Computed values

formula; symmetry; case; theory; remark; result
solid C8H18Br4Si2 (SMILES CC(C)(C)[Si](Br)(Br)[Si](Br)(Br)C(C)(C)C); -; molecular crystal, sp. gr. P-1, Z(primitive) = 1; rev-vdW-DF2; "this method missed its lab check on differences between like compounds; this functional's sublimation energies depend on the pseudopotentials"; "electronic sublimation energy (no vibrational corrections) 109.0 kJ/mol; enthalpy of sublimation at 298 K 105.1 kJ/mol; cohesive energy of the crystal relative to unrelaxed molecules 110.0 kJ/mol; molecular relaxation energy (gas-phase minimum minus isolated molecule at its crystal geometry) -1.1 kJ/mol"
a-InGaZnO (In:Ga:Zn = 5:1:6); -; O atom (neighbours Zn at 1.91 Å (which has 4 O), Zn at 1.95 Å (4 O), Zn at 1.96 Å (5 O), Zn at 2.34 Å (5 O)), pristine, quenched model 1; LAK ΔSCF on r2SCAN geometries; "not checked against measurements; a learned potential made the glass"; O 1s XPS binding energy shift vs. the mean over O atoms in the defect-free film -0.49 eV
hydrogen interstitial defect in a-In-Zn-O, In/Zn = 5/1; -; simulation cell of 174 atoms, sample ID 5, Fermi level at the conduction band bottom, energies vs. ½H2; HISS; "a learned potential made the glass; not checked against measurements; includes a lasting rearrangement of the glass"; formation energy of the charge -1 defect at its most stable site as an OH group with two electrons trapped alongside -0.46 eV
monoclinic IGZO; No. 10; pair made of Zn-site Li and an In vacancy (LiZn–VIn), cation-ordered structure, In site coordinated by 6 O, average distance 2.19 Å, total magnetic moment 2 μB for q = 0 and 1 μB for q = -1; DD-r2SCAN + one-dimensional multiphonon theory with HSE06 coupling; "the same atoms are lower as another defect; from an extrapolated curve; such values missed their lab check badly, and real capture can be far faster"; electron capture cross-section σ_n at 300 K via direct multiphonon emission, defect charge q = 0 before capture 2.8e-18 cm²
the gas-phase reaction LaCp2(NEt2) → LaCp2 + NEt2; -; -; a collision-limit estimate on ωB97M(2)//PBE0-D3(BJ); not checked against measurements; "log10 of an upper bound on the high-pressure rate constant in s⁻¹ at 200 °C -18.8; log10 of an upper bound on the high-pressure rate constant in s⁻¹ at 300 °C -12.2; log10 of an upper bound on the high-pressure rate constant in s⁻¹ at 400 °C -7.5"
zinc-blende GaAs; F-43m; O on As's site, charge +1, no free-carrier scattering, 1e20 defects/cm³, 300 K, relaxation-time approximation; HSE06 (partly with r2SCAN force constants) + T-matrix and Boltzmann transport; "the same calculation in r2SCAN missed its lab check on dopants that give free carriers; the defect's scattering is probably a little low"; "cut-off frequency below which phonon modes account for 50% of the lattice heat conduction 1.4 THz; phonon MFP at 50% thermal conductivity accumulation 160 nm"
freestanding (-101)-oriented monoclinic HfO2 (P21/c) thin film with a thickness of 8 cation layers; -; surface oxygen replaced by fluorine (2 F per O), 1 O exchanged per side per 35 Å²; one-shot HSE06 on r2SCAN+rVV10 orbitals and geometries; "this method missed its lab check; the k-mesh can miss a band edge"; ionisation potential from the bulk valence band maximum averaged over the two faces 9.46 eV
H⁻ + Rh(PF3)2⁺ ion-pair channel of gas-phase RhH(PF3)2 under electron impact; -; -; PBE0-D3(BJ)//ωB97X-D3(BJ); not checked against measurements; 0 K thermochemical threshold energy 9.61 eV
Si nitride Si-N bond cleavage by OH⁻ (Si(OH)3-NH2 cluster, aqueous phase); -; no further explicit waters, etchant at 1 mol/L, associative path; ωB97M-V/C-PCM//B3LYP-D4; "this method missed its lab check; with so few waters the separated reactants lie too high, so the etchant seems too reactive; ωB97M-V's Si-N barriers are far below those from measured etch rates"; "ΔG‡(25 °C, largest rise from reactants or any earlier minimum) 100.3 kJ/mol; per-bond log10 TST rate (rate in s⁻¹) for 1 M etchant at T = 25 °C -4.8"
atomic hydrogen bound to Rh(111) in the presence of 2.5 preadsorbed acac ligands per nm²; -; 1.57 nm² cell, acac: acetylacetonate; r2SCAN+rVV10//rev-vdW-DF2; "the same calculation in rev-vdW-DF2 missed its lab check on clean surfaces; the slab's lower magnetic state isn't used"; formation energy relative to H2(g) -0.37 eV
single gas-phase pair of neutral He and Te atoms; -; lowest state found, φ defined by V(r) = (Z_1Z_2e²/4πε_0r)φ(r); scalar-relativistic r2SCAN; not checked against measurements; "Coulomb screening factor for atoms 0.1 Å apart 0.465; Coulomb screening factor for atoms 0.125 Å apart 0.402; Coulomb screening factor for atoms 0.15 Å apart 0.352; Coulomb screening factor for atoms 0.2 Å apart 0.280; Coulomb screening factor for atoms 0.25 Å apart 0.226; Coulomb screening factor for atoms 0.3 Å apart 0.181"
F at an interstitial site in amorphous In-Ga-Zn oxide (In:Ga:Zn = 2:2:1 at. ratio); -; fluoride site at q = -1, F–Ga bond lengths 1.96 and 2.15 Å, Fermi level at the CBM, referenced to ½F2; r²SCAN; "a learned potential made the glass; not checked against measurements; one site in one model"; energy of formation for charge state -1 -2.80 eV
C2H4 adsorbed on the Al-terminated RuAl(100) surface; -; -; optB88-vdW//rev-vdW-DF2; the same calculation in rev-vdW-DF2 missed its lab check on binding energies; "adsorption free energy in the harmonic approximation at 200 °C and 10 Pa 0.17 eV; adsorption free energy in the harmonic approximation at 300 °C and 10 Pa 0.42 eV; adsorption free energy in the harmonic approximation at 400 °C and 10 Pa 0.66 eV"
wurtzite-type GaN with zinc substituted on 8.33% and hafnium on 8.33% of the cation sites; -; film orientation (0001), -2% biaxial strain, Ga40Zn4Hf4N48 simulation cell, one quasi-random structure; r2SCAN+rVV10; not checked against measurements; open-circuit LA velocity along c, v_L^D 7.55 km/s
gaseous HfOCl; -; name: chlorooxohafnium; ωB97X-D3(BJ); -; energy of zero-point vibrations 0.094 eV
gaseous Al(MeCp)3; -; -; PBE0-D3(BJ); -; "dipole moment 0.68 D; energy of the highest occupied molecular orbital -5.91 eV; calculated ΔE_HOMO-LUMO 5.20 eV; zero-point correction 874.7 kJ/mol; molar entropy under standard conditions of pressure, 298 K 605 J/(mol K); harmonic wavenumber of the most intense infrared absorption 819 1/cm"
H2S on 1 ML Cl-capped Si(111) (one Cl atop each top Si); -; molecular adsorption, coverage 0.87 nm⁻²; r2SCAN+rVV10; -; "shortest adsorbate-surface S(ads)···Cl(surf) contact (non-bonded) 3.72 Å; largest Δr(S–H) upon adsorption 0.001 Å"
PhSH adsorbed on bare W(110); -; coverage 0.88 per nm², reacted: split into C6H5S (on W) and H (on W), 1 S-H bond opened; vdW-DF2; "the same calculation in r2SCAN+rVV10 missed its lab check; other products may be lower"; adsorption energy with surface reaction, referenced to the gas-phase molecule (exothermic negative) -2.65 eV
aqueous Si-O scission with NH3 as the etching species (SiF3-OSiH3 cluster for SiO2); -; 3 extra explicit H2O, [etchant] = 1 M, associative pathway; ωB97M-V/SMD//B3LYP-D4; "this method missed its lab check; no saddle was found, so a constrained structure stands in for it"; relative Gibbs energy of TS1 (Si-O formation, 25 °C, separated reactants taken as zero) 32.6 kJ/mol
O2* on Si/Ti-terminated Ti5Si3(0001); -; -; RPBE//rev-vdW-DF2; "the same calculation in rev-vdW-DF2 missed its lab check; its magnetic state may differ from rev-vdW-DF2's; the program warned about an electronic state; some starts fell apart, so it may be short-lived"; "adsorption energy ΔE_ads (exothermic negative) -1.82 eV; energy of formation from H2O(g) and H2(g) 2.90 eV"
a-InGaZnO (In:Ga:Zn = 2:1:1); -; O atom (bonded to 1 In and 2 Ga at 1.85 to 2.16 Å), pristine, quenched model 5; r2SCAN with semicore states; "such values missed their lab check; a learned potential made the glass; the sign means little, as η is near 1"; nuclear quadrupole coupling constant C_Q of ¹⁷O 5.18 MHz
clean Si0.75Ge0.25(001)-2×1; -; "band of the scissor of SiH2 bonded to two Si (mixed with the scissor of SiH2 bonded to Si; one mode per cell) at the reacting site after the step Si2H6(g) → Si2H5* + H* (at the two atoms of one dimer (bare Si and bare Si)), in-plane cell area of 2.4 nm²"; r2SCAN+rVV10; the product may have lower forms; share of the assigned vibration in the band 76 %
wurtzite zinc oxide; No. 186; Zn-site Ta (TaZn), q = +3, n_def = 1 × 10²⁰ cm⁻³, no scattering by free carriers; PBEsol (partly with r2SCAN force constants) + T-matrix and Boltzmann transport; "the same calculation in r2SCAN missed its lab check on dopants that give free carriers; the defect's scattering is probably a little low; the longest shear waves are probably too slow"; "average phonon-defect scattering rate at 0.5 THz 1.1 ns⁻¹; average phonon-defect scattering rate at 1 THz 28 ns⁻¹"
interstitial hydrogen near the Si(001)/SiO2 interface (model 2); -; amorphous SiO2 layer, 5.3 Å away from interface 1, bonded to 1 oxygen when the charge is +1 and to 1 silicon when it is -1; HSE06; one site in one model; "spin-only total magnetic moment of the supercell, charge state 0 1 Bohr magnetons; IAO-based partial atomic charge on H at total charge 0 0.01 e; largest Hirshfeld atomic magnetic moment, on H, in charge state 0 0.84 Bohr magnetons"